Simulation summary

P_Al substitutional defect at the coincidence-site interface of IrAl(110) and Ta-terminated WC-structured TaN(0001), on the highest-compression Al site, 1 solute per 1.14 nm², 9:16 surface-cell ratio, 5.9° in-plane rotation, TaN under -0.4% and -4.2% strain | DFT (r2SCAN) (remark: not checked against measurements; an idealized interface, with no sites tried inside the TaN) | segregation energy from substitutional solution in the IrAl bulk (negative when the solute is bound): -0.86 eV